First-principles data

## TaNb₇N₅ in Amm2, neutral niobium monovacancy (VNb) (site 4 of 4), 26-atom simulation cell, with respect to the elemental phases
r2SCAN results
formation energy E_f: 2.26 eV

## FrMnO₆At in P312, neutral francium self-interstitial (Frᵢ), 27-atom simulation cell, with respect to the elemental phases
BEEF-vdW results
remark: not the ground state; doubtful: it includes the strain energy of another functional's geometry
formation energy E_f: -1.75 eV

## Ge₃SiO₈ in C2, neutral silicon-on-germanium antisite defect (SiGe) (site 1 of 2), 24-atom simulation cell, with respect to the elemental phases
PBEsol results
formation energy E_f: -3.49 eV

## Cd₅ZnSe₄Te₂ in Cm, neutral tellurium monovacancy (VTe) (next to 2 Cd and 2 Zn), 36-atom simulation cell, with respect to the elemental phases
HSE06 results
formation energy E_f: 2.78 eV

## MgCu₅Ga₂ in P4/mmm, neutral copper-on-gallium antisite defect (CuGa) (8-fold site), 32-atom simulation cell, with respect to the elemental phases
MACE-MPA-0 (machine-learned potential) results
formation energy E_f: 0.37 eV

## Pd3Ni3Sn2 in Pmmm, neutral Pd vacancy (next to 6 Ni, 2 Pd and 4 Sn), 32-atom cell, from the pure elements
r2SCAN results
formation energy E_f: 1.47 eV

## SrZn₂P₂ in P3̄m1, neutral zinc monovacancy (VZn), 30-atom simulation cell, with respect to the elemental phases
r2SCAN results
formation energy E_f: 2.72 eV

## Hf3ZrRu4 in Pmmm, neutral Ru vacancy (next to 6 Hf and 2 Zr), 32-atom cell, from the pure elements
HSE06 results
remark: doubtful: it includes the strain energy of another functional's geometry
formation energy E_f: 2.92 eV

## LiMnPO4 in Cmcm, neutral P vacancy, 28-atom cell, from the pure elements
HSE06 results
remark: not the ground state; doubtful: it includes the strain energy of another functional's geometry
formation energy E_f: 11.33 eV

## Hf₅NbN₆ in P6̄m2, neutral niobium monovacancy (VNb), 48-atom simulation cell, with respect to the elemental phases
PBEsol results
formation energy E_f: 3.20 eV

## CdHg₃S₂Te₂ in Amm2, neutral mercury-on-cadmium antisite defect (HgCd), 32-atom simulation cell, with respect to the elemental phases
PBEsol results
formation energy E_f: 0.65 eV

## MoNi6Al in P4/mmm, neutral Mo vacancy, 32-atom cell, from the pure elements
PBEsol results
formation energy E_f: 1.14 eV

## Pt₂CuZn in P4/mmm, neutral zinc-on-platinum antisite defect (ZnPt), 32-atom simulation cell, with respect to the elemental phases
r2SCAN results
formation energy E_f: -0.14 eV

## In₃GaP₄ in R3m, neutral phosphorus monovacancy (VP) (site 3 of 8), 48-atom simulation cell, with respect to the elemental phases
SevenNet-l3i5+D3(BJ) (machine-learned potential) results
formation energy E_f: 1.72 eV

## Pd₉Au₂Ag in P4/mmm, neutral nitrogen interstitial (Nᵢ), 24-atom simulation cell, with respect to the elemental phases
r2SCAN results
formation energy E_f: 2.51 eV

## ScIrCoB₂ in I4̄m2, neutral boron monovacancy (VB), 25-atom simulation cell, with respect to the elemental phases
PBEsol results
formation energy E_f: 2.58 eV

## SnPt₂SSe₅ in P3m1, neutral selenium-on-platinum antisite defect (SePt) (next to 6 Se), 36-atom simulation cell, with respect to the elemental phases
MACE-MPA-0+D3(BJ) (machine-learned potential) results
formation energy E_f: 1.67 eV

## TaNb2WC3 in R3m, neutral Ta vacancy, 28-atom cell, from the pure elements
HSE06 results
remark: doubtful: it includes the strain energy of another functional's geometry
formation energy E_f: 4.52 eV

## MgRu₄FeGa₂ in P4/mmm, neutral magnesium-on-gallium antisite defect (MgGa) (8-fold site), 32-atom simulation cell, with respect to the elemental phases
SevenNet-l3i5 (machine-learned potential) results
remark: not the ground state
formation energy E_f: 1.22 eV

## In3GaTeS3 in Pm, neutral S-on-Te antisite, 32-atom cell, from the pure elements
LDA results
remark: doubtful: it includes the strain energy of another functional's geometry
formation energy E_f: -0.71 eV

## La₂Pt₃Zn₂ in P2₁/m, neutral lanthanum self-interstitial (Laᵢ), 28-atom simulation cell, with respect to the elemental phases
AM05 results
remark: doubtful: it includes the strain energy of another functional's geometry
formation energy E_f: 2.99 eV

## Ga₆AlP₅As₂ in Cm, neutral arsenic monovacancy (VAs) (site 1 of 2), 42-atom simulation cell, with respect to the elemental phases
HSE06 results
formation energy E_f: 3.83 eV

## Nb₃W₄Mo in P4/mmm, neutral niobium monovacancy (VNb) (site 2 of 2), 32-atom simulation cell, with respect to the elemental phases
HSE06 results
remark: doubtful: it includes the strain energy of another functional's geometry
formation energy E_f: 5.65 eV

## Ba₃CaMg in Cmcm, neutral magnesium monovacancy (VMg), 30-atom simulation cell, with respect to the elemental phases
HSE06 results
remark: doubtful: it includes the strain energy of another functional's geometry
formation energy E_f: 0.86 eV

## Nb₈Pd in I4/mmm, neutral niobium monovacancy (VNb) (8-fold site), supercell size: 27 atoms, chemical potential limit: Pd-rich
MACE-MPA-0 (machine-learned potential) results
formation energy E_f: 2.18 eV

## HgGa2S2Se2 in P1, neutral S vacancy (site 2 of 2), 35-atom cell, from the pure elements
LDA results
remark: doubtful: it includes the strain energy of another functional's geometry
formation energy E_f: 2.55 eV

## In₉Sn₂Bi in P4/mmm, neutral indium self-interstitial (Inᵢ), 24-atom simulation cell, with respect to the elemental phases
PBEsol results
formation energy E_f: 0.99 eV

## La4SbSe2S in Imma, neutral Sb-on-S antisite, 32-atom cell, from the pure elements
SevenNet-0 (machine-learned potential) results
formation energy E_f: 1.66 eV

## InGaAl₄P₆ in P3m1, neutral phosphorus monovacancy (VP) (site 6 of 6), 36-atom simulation cell, with respect to the elemental phases
MACE-MPA-0 (machine-learned potential) results
formation energy E_f: 2.87 eV

## Ca₂IrCuN in P4/mmm, neutral nitrogen monovacancy (VN), 30-atom simulation cell, with respect to the elemental phases
r²SCAN+SOC results
remark: doubtful: it includes the strain energy of another functional's geometry
formation energy E_f: 3.10 eV

## Cu₁₄ZnIn in P4/mmm, neutral copper monovacancy (VCu) (site 1 of 5), 32-atom simulation cell, with respect to the elemental phases
PBEsol results
formation energy E_f: 1.24 eV

## SrIrRhO₆ in P312, neutral hydrogen interstitial (Hᵢ), 27-atom simulation cell, with respect to the elemental phases
SevenNet-0 (machine-learned potential) results
formation energy E_f: -1.22 eV